Simulation summary

hybrid DFT (HSE06) gives O-deficient site (V_O) with added H close to the a-HfO2/a-In2O3 interface (at a depth of 0.6 Å in amorphous In2O3 from interface 1) (remark: one site in one model; a lower structure may be missing; the passivant doesn't stay bonded at the defect; binding against interstitial H probably comes from the glass's unlike sites, not an attraction; includes a wider rearrangement of the stack; not checked against measurements) a binding energy (positive if bound) relative to interstitial H 4.9 Å into the amorphous In2O3, Fermi level at mid-gap of amorphous In2O3 of 0.50 eV.